First-principles data

crystal & symmetry & case & functional & remark & result \\
\hline
Ti$_3$B$_4$ & No. 71 & free carriers (electrons) & HSE06 with spin–orbit coupling & - & thermopower S with 1e+18 carriers/cm³ at 900 K -3 uV/K; thermopower S with 1e+19 carriers/cm³ at 900 K -3 uV/K; thermopower S with 1e+20 carriers/cm³ at 900 K -3 uV/K; thermopower S with 1e+21 carriers/cm³ at 900 K -4 uV/K \\
InPSe3S & No. 1 & mobile electrons & HSE06 with spin–orbit coupling & - & thermopower S with 1e+18 carriers/cm³ at 900 K -646 uV/K; thermopower S with 1e+19 carriers/cm³ at 900 K -449 uV/K; thermopower S with 1e+20 carriers/cm³ at 900 K -259 uV/K; thermopower S with 1e+21 carriers/cm³ at 900 K -113 uV/K \\
Sr2O(CN2) & R-3m & electrons & HSE06 with spin–orbit coupling & - & thermopower S with 1e+18 carriers/cm³ at 900 K -735 uV/K; thermopower S with 1e+19 carriers/cm³ at 900 K -536 uV/K; thermopower S with 1e+20 carriers/cm³ at 900 K -340 uV/K; thermopower S with 1e+21 carriers/cm³ at 900 K -157 uV/K \\
Ag$_2$MgSnSe$_4$ & No. 82 & free carriers (electrons) & HSE06 with spin–orbit coupling & - & thermopower S with 1e+18 carriers/cm³ at 900 K -401 uV/K; thermopower S with 1e+19 carriers/cm³ at 900 K -213 uV/K; thermopower S with 1e+20 carriers/cm³ at 900 K -83 uV/K \\
Sr$_3$Hf$_2$TiO$_9$ & No. 164 & free carriers (electrons) & HSE06 with spin–orbit coupling & - & thermopower S with 1e+18 carriers/cm³ at 900 K -743 uV/K; thermopower S with 1e+19 carriers/cm³ at 900 K -545 uV/K; thermopower S with 1e+20 carriers/cm³ at 900 K -349 uV/K; thermopower S with 1e+21 carriers/cm³ at 900 K -167 uV/K \\
Ba$_3$Te$_2$Se & No. 164 & free carriers (electrons) & r2SCAN with spin–orbit coupling & - & thermopower S with 1e+18 carriers/cm³ at 900 K -635 uV/K; thermopower S with 1e+19 carriers/cm³ at 900 K -437 uV/K; thermopower S with 1e+20 carriers/cm³ at 900 K -244 uV/K; thermopower S with 1e+21 carriers/cm³ at 900 K -82 uV/K \\
Mg3SeS2 & Cc & holes & HSE06 with spin–orbit coupling & - & thermopower S with 1e+18 carriers/cm³ at 900 K 782 uV/K; thermopower S with 1e+19 carriers/cm³ at 900 K 584 uV/K; thermopower S with 1e+20 carriers/cm³ at 900 K 386 uV/K; thermopower S with 1e+21 carriers/cm³ at 900 K 193 uV/K \\
Sr2AgSbO6 & P21/c & holes & r2SCAN with spin–orbit coupling & The undoped crystal's own electrons and holes change the coefficient by 10 μV/K or more up to 10¹⁸ per cm³ at 900 K, and the second set's often at heavier doping and lower temperature too. Those values hang on the gap, and on giving electrons and holes the same relaxation time. r2SCAN usually makes a gap too narrow. HSE06 gives these bands a gap of 2.50 eV & thermopower S with 1e+18 carriers/cm³ at 900 K 724 uV/K; thermopower S with 1e+19 carriers/cm³ at 900 K 641 uV/K; thermopower S with 1e+20 carriers/cm³ at 900 K 444 uV/K; thermopower S with 1e+21 carriers/cm³ at 900 K 248 uV/K \\